Computed values

1. HfTa₂Cr₈Al (space group P3m1, #156): r²SCAN nearest neighbours (Cr–Cr) 2.38 Å, nearest neighbours (Ta–Cr) 2.80 Å, nearest neighbours (Cr–Al) 2.82 Å, nearest neighbours (Hf–Cr) 2.85 Å
2. Pt₃Ga₂S₂ (space group R3̄m, #166): r²SCAN nearest neighbours (Pt–S) 2.32 Å, nearest neighbours (Ga–S) 2.62 Å, nearest neighbours (Pt–Ga) 2.69 Å
3. Y2Pt6ZnB (space group R-3m): r²SCAN nearest neighbours (Pt–B) 2.09 Å, nearest neighbours (Pt–Zn) 2.52 Å, nearest neighbours (Y–Pt) 3.00 Å
4. NaCeVF₆ (space group P3̄1c, #163): r2SCAN+U nearest neighbours (V–F) 2.08 Å, nearest neighbours (Ce–F) 2.33 Å, nearest neighbours (Na–F) 2.33 Å